First-principles data

compound	symmetry	system	theory	remark	result
Br/Ge(100) at a coverage of 3.1 nm⁻² (substrate initially bare with p(2×2) buckled dimers)	-	recoil ejection of Br from the surface, kick along the outward normal to the Br atom, which has 1 Br-Ge bond to the surface and is outermost, 1.28 nm² cell at 0 K, one trajectory after a recoil of 3.893 eV	r²SCAN molecular dynamics	-	kinetic energy of the Br along the normal (at 17.31 fs) 3.18 eV; kinetic energy of the Br along the normal (at 38.36 fs) 2.14 eV; kinetic energy of the Br along the normal (at 64.44 fs) 1.30 eV; kinetic energy of the Br along the normal (at 97.89 fs) 0.75 eV; kinetic energy of the Br along the normal (at 133.89 fs) 0.53 eV
RuAl	Pm3̄m, cubic	randomly distributed substitutional Mg on Ru sites, 11.8 per 100 lattice sites, or 24% of the Ru sites, atoms at rest, averaged over directions	LDA + Kubo-Greenwood on PBEsol geometries	-	residual resistivity 112 μΩ cm; residual resistivity per defect concentration 9.5 μΩ cm per % of sites
Ga₂O₃	C2/m, monoclinic	(100) face, β-gallia-type structure, axes b < c < a, β = 104°, 17.9 Å slab, relaxed in the 1×1 cell, cut between atomic planes 1.83 Å apart, with O outermost on both sides, for the O atom 0.02 Å below the outermost atom	DFT-r2SCAN	-	outward displacement from the bulk site 0.06 Å; lateral displacement from the bulk site 0.03 Å; Bader charge -1.28 e; shortest O-Ga distance 1.87 Å
ordered Hf₀.₅Zr₀.₅O₂	Pc, monoclinic	complex of Hf-site W and a missing O atom (W_Hf–v_O), polar orthorhombic phase, Hf and Zr in alternate (001) planes, charge +3, spin 1/2, on the O site with 2 Hf and 2 Zr at a mean 2.19 Å, about C1 symmetry, nucleus: Hf with 7 O at 1.98 to 2.83 Å, 3.96 Å from the atom with the most spin	DD-PBE0 on HSE06 geometries	-	net spin on the atom (in its Voronoi cell) 0.003 electrons
wurtzite GaN	P63mc	B on Ga's site next to Fe on Ga's site, charge +1, spin 3, about C1 symmetry, nucleus: Ga with 4 N at 1.93 to 1.95 Å, 3.16 Å from the atom with the most spin	DFT-HSE06	a state with opposed spins is lower; not HSE06's ground state; the isotropic part lacks core polarization	principal ⁶⁹Ga hyperfine value (smallest in size) -9.39 MHz; principal ⁶⁹Ga hyperfine value (middle in size) -11.6 MHz; principal ⁶⁹Ga hyperfine value (largest in size) -12.5 MHz
As_2O≡Ga• centre near the interface of Al₂O₃ on cation-terminated In₀.₅Ga₀.₅As(001)	-	0.5 Å into the In0.5Ga0.5As from interface 2, the lower cation-terminated (001) face of In0.5Ga0.5As against Al2O3, total charge 0, reaction: Ga-F + H2O → Ga-OH + HF	r²SCAN+rVV10	one path at one site in one model; an end point may not be fully relaxed; the path dips below its start; the path dips below its end; not checked against measurements	reaction energy (final less initial state) -0.14 eV
pristine (0001) facet of Co	-	ordered monolayer of the thiol C18H38S (R-SH → RS* + ½ H2, R = octadecyl), 4.76 molecules per nm², 1 per cell	optB88-vdW on rev-vdW-DF2 geometries	not checked against measurements; noisy by about 0.05 eV	work function of the uncoated surface 5.24 eV
cubic Y2O3	Ia-3	N on O's site next to Si on Y's site, charge -1, spin 1/2, on the Y site with 6 O at a mean 2.28 Å, about C1 symmetry, nucleus: N with 1 Si at 1.74 Å and 3 Y at 2.41 to 2.47 Å, part of the defect, 4.38 Å from the atom with the most spin	DFT-HSE06	this charge is never the stable one	isotropic ¹⁴N hyperfine coupling a 0.97 MHz; axial ¹⁴N hyperfine coupling b (A∥ = a + 2b) 0.09 MHz; quadrupole coupling eQVzz/h of ¹⁴N 1.33 MHz; field-gradient asymmetry η 0.27; net spin on the atom (in its Voronoi cell) 0.001 electrons; net p spin on the atom (in its PAW sphere) 0.001 electrons
amorphous Si₄₀O₇₀ cell representing SiOₓ at x = 1.75	-	one HF molecule, at one cell's bottleneck, in a ring of 8 Si and 7 O atoms, centred 2.48 Å from the nearest atom of the undisturbed glass, closest contact H to O 1.66 Å	transition-state theory on r²SCAN+rVV10	not checked against measurements; the glass is a bond-switching model; uncertain by an order of magnitude or more; a real film may be far more permeable	log10 of the permeability in mol/(m s Pa) (that cell's, dilute gas, 200 °C) -13.3; log10 of the permeability in mol/(m s Pa) (that cell's, dilute gas, 400 °C) -13.8; log10 of the permeability in mol/(m s Pa) (that cell's, dilute gas, 900 °C) -14.1
H_i close to the Si(001)–Al₂O₃ boundary	-	0.8 Å into the Si from interface 1, the upper (001) face of Si against Al2O3, bonded to 1 O at charge +1, bonded to 1 Si at charge -1	DFT-HSE06	one site in one model; shallow levels aren't counted; its depth differs with its charge	stable charge across the gap of Si 1 e
Si₃Ge:Bi (P-4m2, [Bi] = 3.8×10²⁰ cm⁻³, 3.12% of Ge sites)	-	ordered alloy, periodic array of neutral dopants, at the undoped r2SCAN lattice, no spin-orbit coupling	LAK on r²SCAN geometries	not checked against measurements	Fermi level above the conduction band edge (undoped host with as many electrons in rigid bands) 0.268 eV; density of states at the Fermi level (undoped host with as many electrons in rigid bands) 3.2e+21 per eV per cm³
CuAu-I ordered InGaAs2	P-4m2	Sn on In's site next to interstitial H, In and Ga in alternate (001) planes (the real alloy is mostly random), charge 0, atom: Sn with 1 H at 1.83 Å and 4 As at 2.61 to 2.88 Å, part of the defect	r²SCAN ΔSCF	such values missed their lab check, which had only other elements; one k-point can split like atoms by about 0.3 eV	core-level Sn 3d binding-energy shift (relative to Sn on In's site at charge +1) -0.68 eV; initial-state part of the Sn 3d shift (relative to Sn on In's site at charge +1) -0.71 eV; final-state (screening) part of the Sn 3d shift (relative to Sn on In's site at charge +1) 0.03 eV
unsupported w-ZnO(0001) film (P6_3mc, 7 cation layers)	-	2×2 cell, with 2 × (OH⁻ added on the positive face and H⁺ added on the negative face), doped with 1 Ga for Zn and 1 N for O per 36 Å² cell, dopants in the outermost cation layer at the polarization's negative face	LDA on r²SCAN+rVV10 geometries	not checked against measurements	solution energy (taking up β-Ga2O3 and NH3 and giving off wurtzite ZnO and H2O) 0.166 eV per Ga
3C-SiC	-	Si-site Pt (Pt_Si), 3C polytype, charge -1, spin 3/2, about Td symmetry, nucleus: Si with 4 C at 1.85 to 1.90 Å, 3.1 Å from the atom with the most spin, mean of 12 alike	DFT-HSE06	-	net spin on the atom (in its Voronoi cell) 0.031 electrons; net p spin on the atom (in its PAW sphere) -0.001 electrons; net d spin on the atom (in its PAW sphere) 0.011 electrons
dimerized Si(100) (2×1) fully covered by OH/H pairs, one per dimer, with the OH groups in line along one side of the row	-	C atom (in C7H6O; bonded to H and 2 C; one of 5 alike) of reacted benzaldehyde (inserted into a surface Si-Si bond), coverage 0.85 per nm²	HSE06 ΔSCF on r²SCAN+rVV10 geometries	not checked against measurements; the surface is metastable, as it has a lower form; other products may be lower	core-level C 1s binding-energy shift (relative to C bonded to H and 2 C in gaseous benzaldehyde, a mean over 5 such atoms) -1.72 eV
product complex of the gas-phase protolysis TaH2Cp2I + HI → TaHCp2I2 + H2	-	singlet	PBE0-D3(BJ)//ωB97X-D3(BJ)	not checked against measurements	enthalpy at 298 K relative to the separated reactants -74.3 kJ/mol
hydroxylated monoclinic ZrO2(001), with 7.5 bridging OH per nm²	-	surface O atom (bonded to 2 Zr, and to Hf of the adsorbate; 0.2 Å below the adsorbate-free surface's top heavy atom) beside the adsorbed product of the step O-H* + O-Hf(NEtMe)3* → (O)2Hf(NEtMe)2* + HNEtMe (earlier: Hf(NEtMe)4 binds at O-H and loses NEtMe as HNEtMe), coverage 0.93 per nm²	r²SCAN ΔSCF on r²SCAN+rVV10 geometries	its lab check passed, but had no case like this; the product may have lower forms	core-level O 1s binding energy (from the vacuum level of the adsorbate-free surface, calibrated to one measured line) 535.65 eV; core-level O 1s binding-energy shift (relative to the substrate's own line) 0.62 eV; initial-state part of the O 1s shift (relative to the substrate's own line) 0.41 eV; final-state (screening) part of the O 1s shift (relative to the substrate's own line) 0.21 eV
gas-phase protolysis of cobalt acetylacetonate, Co(acac)2 + CH₃OH → Co(CH₃O)(acac) + Hacac	-	Hacac: acetylacetone (enol), acac: acetylacetonate	ωB97M-V//ωB97X-D3(BJ)	this method missed its lab check on transition metals' reaction enthalpies	reaction enthalpy at 298 K 122.2 kJ/mol; Gibbs energy of reaction at 100 °C and 1 bar 105.7 kJ/mol; Gibbs energy of reaction at 200 °C and 1 bar 101.5 kJ/mol; Gibbs energy of reaction at 300 °C and 1 bar 97.3 kJ/mol; Gibbs energy of reaction at 400 °C and 1 bar 93.2 kJ/mol
reactant complex of the gas-phase protolysis Al(CH3CH(CH3)O)(CH3)2 + CH3OH → Al(CH3CH(CH3)O)(CH3O)(CH3) + CH4	-	singlet	ωB97X-D3(BJ)	-	entropy at 298 K and 1 bar relative to the separated reactants -173.9 J/(mol K); total Hirshfeld charge on the first reactant's atoms -0.26 e
Rh monomer at a close-packed step on Nb(110)	-	-	RPBE	the slab's magnetism may be an artefact	energy at the step's foot relative to the terrace -0.483 eV
tetragonal (P42/nmc) Hf0.75Zr0.25O2 with Ti on 3.12% of the cation sites	-	stress-free, one quasi-random Hf23Zr8TiO64 cell	DFT-r2SCAN	the same calculation in r2SCAN+rVV10 missed its lab check	energy relative to the polar Pca21 phase 59.7 meV per formula unit
amorphous multicomponent oxide with In, Ga and Zn cations in a mole ratio of 1:4:1	-	O atom (bonded to 3 Ga; 3.81 Å from the defect) at interstitial H (charge +1; as a hydroxyl; nearest metals Zn at 2.4 Å, Ga at 2.5 Å, Ga at 2.5 Å, In at 2.7 Å and In at 2.8 Å)	LAK on r²SCAN geometries	such values missed their lab check; a learned potential made the glass	quadrupole coupling C_Q of ¹⁷O -3.97 MHz
amorphous multicomponent oxide with In, Ga and Zn cations in a mole ratio of 2:3:1	-	O atom (neighbours Zn at 1.91 Å (which has 4 O), In at 2.09 Å (5 O), In at 2.11 Å (5 O); 2.46 Å from the defect) at an O vacancy (charge 0; the missing O was bonded to 2 In and 1 Ga; nearest metals Ga at 1.5 Å, In at 1.7 Å, In at 2.5 Å, Ga at 2.8 Å and Zn at 3.1 Å), 1 eV broadening, energy scale calibrated to ZnO's measured peak	LAK with a full core hole on r²SCAN geometries	such values missed their lab check; a learned potential made the glass	peak energy of the O K-edge absorption (5th of 5 peaks) 547.1 eV
cassiterite (SnO₂)	-	Sn-site Sc (Sc_Sn), net spin 2 μB at charge +1 and 1 μB at charge 0	HSE06 + one-dimensional multiphonon theory	the carrier changes its orbital on the way; from an extrapolated curve; such values missed their lab check badly, and real capture can be far faster	direct multiphonon capture cross-section at 300 K (hole capture at charge 0) 5.6e-17 cm²; direct multiphonon capture cross-section at 150 K (hole capture at charge 0) 4.1e-18 cm²; direct multiphonon capture cross-section at 450 K (hole capture at charge 0) 1.9e-16 cm²; direct multiphonon capture coefficient at 300 K (hole capture at charge 0) 5.5e-10 cm³/s; activation energy of the capture cross-section near 300 K (hole capture at charge 0) 0.09 eV
the aqueous cleavage of the Ge-O bond of Ge(OH)F2-OGe(OH)3 (a cluster model of GeO2) by HF2⁻	-	3 further explicit waters, etchant at 1 mol/L, associative path	ωB97M-V/SMD//B3LYP-D4	this method missed its lab check	Gibbs energy of the fourth transition state relative to the separated reactants (Ge-F forms and H transfer, 25 °C) -20.6 kJ/mol; Gibbs energy of the fourth intermediate relative to the separated reactants (adduct, 25 °C) -55.0 kJ/mol; Gibbs energy of the fifth transition state relative to the separated reactants (H transfer, 25 °C) -42.3 kJ/mol; Gibbs energy of the fifth intermediate relative to the separated reactants (adduct, 25 °C) -54.5 kJ/mol; Gibbs energy of the sixth transition state relative to the separated reactants (Ge-O breaks, 25 °C) -33.0 kJ/mol
amorphous multicomponent oxide with In, Ga and Zn cations in a mole ratio of 2:1:1	-	O atom (bonded to 3 In and 1 Ga; to 2 In and 1 Ga without the defect; 3.37 Å from the defect) at an O vacancy with one H 3.7 Å away (charge -1; as H on metal; the missing O was bonded to 1 In, 1 Ga and 1 Zn; the metals nearest to the vacant site are In at 2.2 Å, In at 2.6 Å, Ga at 3.3 Å, Zn at 3.6 Å and Ga at 3.8 Å)	LAK on r²SCAN geometries	such values missed their lab check; a learned potential made the glass; it may ionize in a larger cell; metals trap two of the electrons, and in HSE06 such forms are almost never as stable as charge +1; includes a lasting rearrangement of the glass	quadrupole coupling C_Q of ¹⁷O -3.21 MHz
vapor-phase ligand metathesis of SiHCl₃ with SiF₄ giving SiCl₃F and SiHF₃	-	-	transition-state theory with Eckart tunneling on ωB97M-V//ωB97X-D3(BJ)	not checked against measurements	log10 of the rate constant in cm³ molecule⁻¹ s⁻¹ (100 °C, high-pressure limit) -40.6; log10 of the rate constant in cm³ molecule⁻¹ s⁻¹ (200 °C, high-pressure limit) -35.1; log10 of the rate constant in cm³ molecule⁻¹ s⁻¹ (300 °C, high-pressure limit) -31.4; log10 of the rate constant in cm³ molecule⁻¹ s⁻¹ (400 °C, high-pressure limit) -28.8
fluorinated α-Al2O3(0001), with 10.2 F per nm²	-	ligand transfer F* + HCOOH → HCOO* + HF, which hands HCOO to a top Al atom (originally bonded to 2 O and 2 F), 1.37 nm² cell	r²SCAN+rVV10	this method missed its lab check on barriers; a lower path may exist; the starting site has a lower form	activation barrier (from the adsorbed state) 1.23 eV; transition-state energy (relative to the separated reactants) -0.50 eV; reverse barrier (from the adsorbed products) 0.89 eV; overall barrier (largest rise from any state to a later one, desorption included) 1.36 eV
ordered Mg₀.₅Zn₀.₅Se	P4̄m2, tetragonal	Mg-site vanadium, an ordered alloy	DFT-HSE06	this method missed its lab check	highest stable charge 1 e; lowest stable charge 0.00 e
the reactant complex of the gas-phase insertion MoI4 + SiF2 → Mo(SiF2I)I3	-	triplet	PW6B95-D3(BJ)//ωB97X-D3(BJ)	not checked against measurements	enthalpy at 298 K relative to the separated reactants -20.3 kJ/mol
rock salt GaN with Be on 4.17% of the cation sites and Hf on 4.17% of the cation sites	-	stress-free, one quasi-random Ga44Be2Hf2N48 cell	DFT (LDA)	not checked against measurements	lattice constant a 4.200 Å
amorphous InGaZnO4	-	O atom (bonded to 1 In, 1 Ga and 2 Zn; 3.21 Å from the defect) at an O vacancy with one H 2.3 Å away (charge -1; as H on metal; the missing O was bonded to 1 In and 2 Ga; the metals nearest to the vacant site are Ga at 1.5 Å, Zn at 1.6 Å, Zn at 2.3 Å, Ga at 2.5 Å and Ga at 3.0 Å)	LAK on r²SCAN geometries	such values missed their lab check; a learned potential made the glass; metals trap two of the electrons, and in HSE06 such forms are almost never as stable as charge +1	quadrupole coupling C_Q of ¹⁷O -1.44 MHz